{"formula": "amorphous InGaZnO4", "case": "In atom (bonded to 5 O at 2.08 to 2.29 Å), defect-free, quenched sample 1", "xc": "LAK on r²SCAN geometries", "remark": "such values missed their lab check, which had only other elements; a learned potential made the glass", "quadrupole coupling C_Q of ¹¹⁵In [MHz]": 263}
{"formula": "dimer-reconstructed Si(100)-(2×1) surface with each dimer atom capped by one Cl", "case": "etch step Cl2(g) → Cl (near the surface, with no covalent bond to it) + Cl (on a further Si), with none of the surface's bonds parted (the first reaction of Cl2 near the Si-Ge back bond of (*Ge)SiCl3; once the site has reacted with 2 Cl2; Ge in place of three of the site's Si neighbours), periodic surface cell, 1.18 nm² in area", "xc": "r²SCAN+rVV10", "remark": "not checked against measurements; includes the strain of a crowded layer; the product is barely a minimum", "reaction energy (from the separated reactants to the product) [eV]": 1.02}
{"formula": "first-order saddle point on the gas-phase ligand-exchange pathway from MoCl5 + SiH2Cl2 to MoHCl4 + SiHCl3", "case": "doublet pathway", "xc": "ωB97X-V", "Mo-Cl distance (breaking bond) [Å]": 2.52, "Mo-Cl Mayer bond order (breaking bond)": 0.64, "Si-H distance (breaking bond) [Å]": 1.62, "Si-H Mayer bond order (breaking bond)": 0.45, "Mo-H distance (forming bond) [Å]": 1.79, "Mo-H Mayer bond order (forming bond)": 0.47}
{"formula": "the gas-phase reaction Al(CH3)3 + Si(NH2)(OSiH3)3 → Al(NHSi(OSiH3)3)(CH3)2 + CH4", "case": "second reactant: a molecular model of an amino group on oxide; surface modeled: silicon oxynitride", "xc": "r²SCAN-D4//ωB97X-D3(BJ)", "remark": "not checked against measurements; the new group bends back onto the metal, which a surface may not allow", "reaction enthalpy at 298 K [kJ/mol]": -124.1}